Relaxed structures from a DFT study of interstitial Li at the perfect screw dislocation in SiC (F-43m)

They can include metastable forms and reference structures, such as a clean host or a free molecule. Learned potentials proposed many of the starting structures, and made any amorphous part.

The defect in the dipole's cell (C288LiSi288, charge +3), relaxed in r2SCAN:
577
Lattice="16.3671 -15.1168 1.5399 15.8743 15.1168 -1.5401 0 0 12.3218" pbc="T T T"
Si 23.153 7.879 -0.755
C 10.637 7.195 -0.572
C 21.36 7.274 -0.602
Si 10.638 5.306 -0.52
Si 12.419 7.832 -0.467
Si 19.55 10.429 -0.466
C 14.232 4.71 -0.381
C 19.576 4.767 -0.443
Si 16 5.364 -0.378
C 15.997 7.247 -0.413
Si 17.773 7.899 -0.444
C 12.416 9.721 -0.441
C 17.769 9.783 -0.403
Si 14.193 10.368 -0.371
Si 14.253 2.825 -0.269
C 14.173 12.256 -0.262
Si 15.94 12.912 -0.229
Si 17.853 0.344 -0.03
Si 26.07 0.277 0.012
Si 31.342 0.31 0.007
Si 22.98 0.504 -0.043
C 15.878 14.798 -0.037
C 10.923 -0.392 0.053
Si 4.425 0.369 0.067
C 19.77 -2.802 0.33
Si 10.876 -2.278 0.299
C 4.373 2.249 0.298
Si 27.725 2.809 0.327
Si 21.539 -2.174 0.407
C 25.935 2.156 0.431
C 9.128 -2.99 0.523
Si 6.147 2.866 0.505
Si 9.095 -4.814 0.599
C 6.142 4.754 0.586
C 23.402 -5.343 0.677
Si 24.065 5.372 0.695
C 24.064 7.24 0.734
C 7.284 -5.362 0.836
Si 7.936 5.334 0.819
C 7.942 7.226 0.775
Si 25.199 -4.773 0.926
C 22.263 4.785 0.902
Si 9.74 7.812 0.933
C 25.196 -2.874 1.016
Si 22.222 2.947 0.971
Si 20.457 7.915 0.978
C 20.46 9.799 1.028
Si 5.424 -2.135 1.141
C 8.271 -0.463 1.122
C 9.802 2.144 1.077
C 11.549 4.685 1.066
Si 13.324 5.329 1.132
Si 18.67 5.398 1.106
C 13.319 7.215 1.091
C 18.676 7.276 1.079
Si 15.095 7.864 1.127
Si 11.525 10.331 1.092
C 3.651 -2.799 1.196
Si 26.977 -2.265 1.223
C 20.48 2.267 1.218
Si 11.57 2.796 1.179
C 16.903 4.741 1.173
C 15.089 9.75 1.162
Si 16.864 10.401 1.163
C 15.159 2.197 1.311
Si 16.912 2.859 1.284
C 16.839 12.286 1.276
C 26.928 -0.373 1.505
Si 1.756 0.341 1.543
Si 9.945 0.267 1.465
Si 15.218 0.312 1.521
Si 20.454 0.393 1.491
C 5.319 -0.257 1.574
C 13.473 -0.349 1.565
C 18.752 -0.289 1.565
Si 28.704 0.285 1.558
C 15.409 -12.921 1.743
Si 17.181 -12.265 1.769
C 17.083 -2.83 1.78
Si 13.516 -2.234 1.754
Si 18.841 -2.182 1.802
C 28.619 2.169 1.81
Si 3.477 2.874 1.84
C 17.155 -10.378 1.878
Si 13.59 -9.782 1.914
Si 18.932 -9.735 1.942
Si 15.35 -7.253 1.921
C 15.336 -5.367 1.887
Si 17.109 -4.721 1.889
C 11.755 -2.886 1.855
C 11.803 -10.427 1.977
C 13.57 -7.899 1.953
C 18.925 -7.845 1.971
C 20.705 -5.316 2.026
Si 11.765 -4.768 1.959
Si 8.181 -2.247 2.009
Si 9.989 -7.275 2.118
Si 20.708 -7.214 2.07
C 9.986 -5.404 2.12
C 22.506 -2.785 2.069
Si 6.998 0.444 2.106
C 7.052 2.308 2.098
Si 25.024 2.815 2.076
Si 22.497 -4.712 2.156
C 24.979 4.693 2.154
Si 23.155 7.891 2.327
Si 6.377 -4.691 2.44
C 23.189 2.255 2.406
C 8.856 4.695 2.432
C 26.114 -5.428 2.474
C 6.386 -2.794 2.537
Si 8.856 2.802 2.497
Si 21.349 5.411 2.482
C 10.639 7.195 2.515
C 21.362 7.28 2.482
Si 24.316 -2.293 2.567
C 19.575 4.774 2.639
Si 10.643 5.308 2.564
Si 12.42 7.83 2.616
Si 17.77 7.898 2.637
C 12.418 9.717 2.643
Si 19.547 10.424 2.615
C 27.889 -2.896 2.738
Si 19.563 2.905 2.748
C 14.226 4.706 2.7
Si 15.996 5.362 2.703
C 15.994 7.246 2.668
C 17.766 9.78 2.678
Si 14.194 10.366 2.712
Si 2.732 -2.173 2.801
Si 29.656 -2.239 2.84
Si 23.069 0.465 2.759
C 12.476 2.162 2.785
C 17.821 2.232 2.848
Si 14.243 2.819 2.812
C 14.175 12.254 2.822
Si 15.942 12.913 2.855
C 29.62 -0.351 3.038
C 10.729 -0.375 3.137
C 2.633 -0.291 3.051
C 16.128 -0.319 3.095
C 21.431 -0.259 3.086
Si 12.527 0.281 3.051
Si 26.118 0.276 3.131
Si 31.369 0.31 3.08
Si 4.369 0.36 3.138
Si 17.859 0.35 3.059
C 15.885 14.799 3.051
C 18.076 -12.89 3.287
Si 14.521 -12.292 3.321
C 14.42 -2.863 3.31
Si 16.177 -2.208 3.284
C 14.483 -10.407 3.43
Si 16.262 -9.758 3.428
Si 14.439 -4.749 3.418
C 19.77 -2.801 3.407
Si 10.833 -2.249 3.379
C 4.372 2.25 3.379
Si 27.723 2.808 3.409
C 19.827 -10.357 3.49
C 16.247 -7.871 3.462
Si 12.675 -7.278 3.511
Si 18.025 -7.229 3.494
C 12.666 -5.398 3.484
C 18.015 -5.336 3.456
Si 19.792 -4.704 3.521
Si 21.538 -2.179 3.487
C 24.435 -0.472 3.468
C 25.937 2.149 3.506
Si 10.906 -9.796 3.563
Si 21.607 -9.731 3.631
C 10.89 -7.922 3.612
C 21.606 -7.846 3.642
C 9.045 -2.819 3.6
Si 6.136 2.921 3.596
Si 9.065 -4.737 3.677
C 6.137 4.782 3.673
Si 23.399 -7.259 3.801
C 23.406 -5.366 3.754
Si 24.069 5.353 3.76
C 24.062 7.229 3.807
C 7.279 -5.343 3.919
Si 7.939 5.339 3.901
C 7.942 7.228 3.858
Si 25.223 -4.841 3.985
C 22.269 4.753 3.972
Si 9.739 7.813 4.025
C 25.255 -3.001 4.054
Si 22.223 2.899 4.058
Si 20.452 7.912 4.059
C 20.452 9.791 4.111
Si 5.424 -2.156 4.22
C 9.783 2.117 4.18
C 11.542 4.675 4.152
Si 13.321 5.324 4.216
Si 18.666 5.398 4.187
C 13.317 7.212 4.175
C 18.672 7.274 4.16
Si 15.094 7.863 4.21
C 15.089 9.749 4.245
Si 11.525 10.324 4.178
Si 16.865 10.402 4.246
C 3.649 -2.809 4.276
Si 27.016 -2.295 4.287
C 20.477 2.262 4.294
Si 11.559 2.782 4.269
C 16.9 4.741 4.252
C 15.155 2.196 4.387
Si 16.907 2.86 4.363
C 16.841 12.288 4.359
C 27.062 -0.396 4.54
C 13.467 -0.353 4.611
C 5.259 -0.291 4.632
C 18.783 -0.289 4.649
Si 1.764 0.341 4.636
Si 15.208 0.31 4.582
Si 28.768 0.279 4.623
Si 6.979 0.418 4.623
Si 20.496 0.403 4.555
Si 9.898 0.242 4.724
C 15.418 -12.921 4.824
Si 17.186 -12.265 4.85
Si 13.51 -2.238 4.821
C 11.749 -2.894 4.912
C 17.087 -2.828 4.863
Si 18.848 -2.184 4.886
C 28.626 2.162 4.886
Si 3.478 2.875 4.925
C 17.157 -10.379 4.959
Si 13.589 -9.782 4.996
Si 18.933 -9.737 5.023
C 13.57 -7.899 5.036
Si 15.35 -7.253 5.003
C 15.337 -5.366 4.969
Si 11.762 -4.774 5.027
Si 17.11 -4.721 4.971
C 11.803 -10.429 5.061
C 18.923 -7.849 5.051
Si 20.704 -7.225 5.149
C 20.698 -5.331 5.103
C 22.487 -2.83 5.128
C 24.41 -0.506 5.132
Si 24.996 2.815 5.146
Si 9.985 -7.282 5.179
C 9.981 -5.408 5.168
Si 22.486 -4.736 5.228
C 7.041 2.24 5.157
C 24.972 4.692 5.231
Si 8.174 -2.299 5.267
Si 23.152 7.875 5.405
Si 6.366 -4.705 5.529
Si 24.305 -2.35 5.473
C 23.164 2.245 5.531
C 8.847 4.692 5.512
C 26.111 -5.426 5.57
C 6.367 -2.821 5.64
C 8.263 -0.471 5.609
Si 8.836 2.796 5.577
Si 10.638 5.306 5.648
Si 21.345 5.401 5.56
C 10.636 7.195 5.601
C 21.36 7.269 5.556
C 19.572 4.766 5.716
Si 12.419 7.829 5.701
Si 17.772 7.899 5.718
C 12.415 9.717 5.73
Si 19.549 10.429 5.696
C 27.888 -2.907 5.826
Si 19.555 2.896 5.831
C 14.23 4.71 5.782
Si 15.999 5.364 5.784
C 15.996 7.247 5.75
C 17.768 9.782 5.76
Si 14.191 10.365 5.796
Si 2.736 -2.168 5.884
Si 29.655 -2.245 5.926
Si 23.07 0.452 5.87
C 12.494 2.165 5.867
C 17.811 2.227 5.923
Si 14.251 2.826 5.893
C 14.17 12.252 5.908
Si 15.938 12.911 5.938
Si 26.07 0.241 6.019
C 29.627 -0.356 6.128
C 2.663 -0.285 6.141
Si 12.611 0.281 6.129
Si 17.84 0.345 6.131
C 15.879 14.797 6.135
C 10.921 -0.392 6.213
C 16.103 -0.32 6.165
C 21.43 -0.285 6.211
Si 31.37 0.308 6.168
Si 4.426 0.37 6.23
C 18.078 -12.889 6.371
Si 14.524 -12.292 6.401
C 14.408 -2.861 6.389
Si 16.168 -2.208 6.361
C 14.484 -10.408 6.51
Si 16.262 -9.759 6.508
C 16.246 -7.873 6.542
C 18.015 -5.339 6.536
Si 14.432 -4.748 6.499
C 19.775 -2.806 6.487
Si 10.874 -2.279 6.46
C 4.374 2.25 6.46
Si 27.704 2.786 6.476
C 19.828 -10.356 6.572
Si 10.898 -9.795 6.642
Si 12.668 -7.277 6.592
Si 18.025 -7.231 6.575
C 12.656 -5.393 6.565
Si 19.792 -4.71 6.601
Si 21.554 -2.204 6.568
C 25.902 2.108 6.559
Si 21.607 -9.725 6.722
C 10.88 -7.912 6.692
C 21.606 -7.84 6.727
C 9.127 -2.991 6.685
Si 6.148 2.868 6.667
C 6.142 4.756 6.748
C 23.399 -5.355 6.833
Si 9.094 -4.816 6.76
Si 24.063 5.352 6.841
Si 23.4 -7.252 6.883
C 7.939 7.233 6.939
C 24.062 7.228 6.891
C 7.283 -5.365 6.997
Si 7.936 5.338 6.982
Si 25.196 -4.782 7.055
C 25.192 -2.881 7.098
Si 22.217 2.927 7.125
C 22.257 4.771 7.057
Si 9.731 7.833 7.099
Si 20.457 7.911 7.138
C 9.802 2.145 7.239
C 11.549 4.686 7.231
C 18.676 7.274 7.24
C 20.46 9.796 7.188
Si 26.981 -2.283 7.347
Si 5.423 -2.134 7.304
C 8.27 -0.462 7.283
Si 11.57 2.797 7.343
C 16.903 4.74 7.334
Si 13.324 5.329 7.296
Si 18.669 5.396 7.268
C 13.319 7.216 7.257
Si 15.095 7.864 7.291
C 15.088 9.749 7.327
Si 11.514 10.342 7.256
Si 16.863 10.4 7.327
C 3.651 -2.799 7.359
C 20.468 2.254 7.367
Si 16.91 2.858 7.446
C 16.836 12.285 7.442
C 26.951 -0.396 7.546
C 15.157 2.195 7.472
Si 9.945 0.267 7.627
Si 20.427 0.38 7.635
C 13.469 -0.351 7.725
C 5.319 -0.256 7.738
C 18.732 -0.298 7.708
Si 1.756 0.34 7.711
Si 15.212 0.31 7.681
Si 28.717 0.277 7.674
C 15.416 -12.922 7.907
Si 17.185 -12.264 7.932
C 17.081 -2.835 7.939
Si 13.514 -2.236 7.914
C 17.155 -10.379 8.04
C 15.334 -5.371 8.047
Si 17.106 -4.726 8.05
C 11.753 -2.889 8.016
Si 18.839 -2.189 7.961
C 28.603 2.157 7.963
Si 3.478 2.876 8.003
C 11.791 -10.444 8.136
Si 13.581 -9.791 8.073
Si 18.932 -9.736 8.104
C 13.565 -7.906 8.114
C 18.923 -7.847 8.132
Si 15.346 -7.258 8.082
Si 11.763 -4.771 8.119
Si 20.705 -7.218 8.23
C 20.7 -5.324 8.185
C 22.491 -2.813 8.213
Si 8.181 -2.248 8.171
Si 24.984 2.801 8.216
Si 9.985 -7.283 8.277
C 9.984 -5.409 8.28
Si 22.488 -4.723 8.312
Si 6.998 0.445 8.268
C 7.053 2.31 8.26
C 24.969 4.683 8.309
Si 23.155 7.886 8.484
C 26.093 -5.388 8.64
Si 6.377 -4.692 8.6
Si 24.29 -2.288 8.606
Si 22.943 0.438 8.597
C 23.146 2.266 8.6
C 8.856 4.7 8.593
Si 21.351 5.404 8.643
C 21.363 7.275 8.641
C 6.386 -2.795 8.698
Si 8.857 2.805 8.659
Si 10.641 5.317 8.726
C 10.634 7.211 8.676
C 24.416 -0.457 8.807
C 19.577 4.767 8.799
C 15.996 7.244 8.83
Si 12.417 7.839 8.778
Si 17.772 7.896 8.798
C 12.409 9.728 8.806
C 17.768 9.778 8.839
Si 19.548 10.422 8.775
C 27.861 -2.884 8.901
C 12.477 2.161 8.946
Si 19.564 2.895 8.91
C 14.228 4.705 8.862
Si 15.998 5.36 8.865
Si 14.188 10.37 8.875
Si 2.73 -2.174 8.965
Si 29.636 -2.239 9.004
C 17.82 2.227 9.007
Si 14.244 2.818 8.974
C 14.161 12.258 8.985
Si 15.932 12.912 9.017
Si 26.125 0.237 9.122
C 29.579 -0.351 9.2
C 2.631 -0.293 9.217
C 21.384 -0.276 9.211
Si 12.528 0.28 9.213
Si 17.852 0.343 9.217
Si 31.347 0.308 9.245
C 15.866 14.798 9.215
C 10.73 -0.375 9.299
C 16.122 -0.322 9.251
Si 4.368 0.36 9.302
Si 16.175 -2.21 9.443
C 18.077 -12.89 9.451
Si 14.512 -12.297 9.479
C 14.418 -2.866 9.47
Si 10.833 -2.25 9.54
C 4.372 2.251 9.541
C 14.477 -10.412 9.59
Si 16.258 -9.761 9.588
C 16.244 -7.874 9.623
C 12.664 -5.402 9.645
C 18.013 -5.339 9.617
Si 14.436 -4.752 9.579
C 19.768 -2.806 9.566
Si 21.538 -2.173 9.632
Si 27.701 2.795 9.567
C 19.828 -10.356 9.652
Si 10.895 -9.806 9.719
Si 12.67 -7.284 9.671
Si 18.023 -7.231 9.655
Si 19.79 -4.705 9.682
C 25.9 2.126 9.651
Si 21.608 -9.727 9.793
C 10.886 -7.93 9.772
C 21.607 -7.841 9.804
Si 9.065 -4.739 9.837
C 9.045 -2.82 9.76
Si 6.136 2.923 9.758
C 6.138 4.786 9.835
C 23.398 -5.347 9.917
Si 24.061 5.356 9.916
Si 23.398 -7.246 9.965
C 7.941 7.239 10.019
C 24.063 7.231 9.967
C 7.279 -5.346 10.078
C 22.266 4.757 10.143
Si 7.94 5.346 10.062
Si 25.193 -4.771 10.151
C 25.191 -2.881 10.217
Si 22.223 2.9 10.211
Si 9.732 7.837 10.181
Si 20.454 7.911 10.219
C 9.784 2.118 10.341
C 11.543 4.677 10.309
Si 18.67 5.395 10.348
C 13.318 7.214 10.333
C 18.675 7.272 10.32
C 20.454 9.79 10.271
Si 11.514 10.347 10.339
C 3.651 -2.811 10.437
Si 5.425 -2.157 10.381
Li 24.32 0.888 10.408
Si 11.56 2.782 10.429
C 16.903 4.739 10.414
Si 13.322 5.325 10.375
Si 15.095 7.864 10.369
C 15.089 9.75 10.403
Si 16.866 10.402 10.404
Si 26.971 -2.266 10.45
C 15.158 2.195 10.549
C 20.479 2.258 10.455
Si 16.912 2.857 10.525
C 16.84 12.288 10.516
C 26.933 -0.374 10.693
Si 15.212 0.308 10.744
Si 20.493 0.39 10.707
C 13.47 -0.354 10.773
C 5.261 -0.292 10.793
C 18.771 -0.289 10.795
Si 1.753 0.34 10.799
Si 28.698 0.283 10.781
Si 6.98 0.418 10.784
Si 9.899 0.242 10.885
C 15.408 -12.923 10.984
Si 17.181 -12.267 11.01
C 17.085 -2.83 11.022
Si 13.511 -2.239 10.982
Si 18.845 -2.181 11.042
C 28.608 2.165 11.046
C 17.154 -10.38 11.119
C 15.335 -5.368 11.13
Si 17.109 -4.722 11.132
C 11.75 -2.894 11.073
Si 3.476 2.875 11.085
C 11.791 -10.438 11.22
Si 13.582 -9.788 11.155
Si 18.932 -9.736 11.184
C 13.566 -7.903 11.197
C 18.924 -7.847 11.212
Si 15.347 -7.256 11.163
Si 11.762 -4.774 11.187
Si 9.985 -7.281 11.338
Si 20.706 -7.218 11.311
C 9.982 -5.408 11.328
C 20.701 -5.321 11.266
C 22.486 -2.792 11.299
C 7.042 2.24 11.317
Si 22.486 -4.708 11.394
Si 8.175 -2.299 11.428
Si 25.017 2.892 11.376
C 24.976 4.733 11.402
C 26.095 -5.385 11.728
Si 6.367 -4.706 11.689
Si 24.285 -2.272 11.734
C 23.173 2.259 11.698
Si 8.837 2.797 11.736
C 8.847 4.692 11.67
Si 21.349 5.407 11.719
C 6.368 -2.822 11.8
C 8.264 -0.47 11.77
C 27.862 -2.879 11.991
Si 2.736 -2.168 12.042
C 12.496 2.165 12.027
Si 19.564 2.895 11.99
Si 29.636 -2.236 12.087
C 24.401 -0.455 12.087
C 17.819 2.228 12.088
C 2.661 -0.286 12.298
C 16.112 -0.318 12.33
C 21.359 -0.27 12.343
C 29.575 -0.348 12.292
Si 12.614 0.281 12.29
C 18.074 -12.89 12.531
Si 16.171 -2.206 12.522
Si 14.514 -12.294 12.559
C 14.41 -2.859 12.55
C 14.48 -10.409 12.67
C 19.828 -10.355 12.733
Si 16.26 -9.759 12.668
C 16.246 -7.872 12.703
Si 18.025 -7.229 12.735
C 12.659 -5.39 12.726
C 18.015 -5.338 12.698
Si 14.434 -4.746 12.659
Si 10.909 -9.779 12.804
Si 12.672 -7.271 12.753
Si 19.792 -4.703 12.763
Si 21.607 -9.722 12.883
C 10.885 -7.903 12.853
C 21.607 -7.836 12.888
Si 23.4 -7.245 13.046
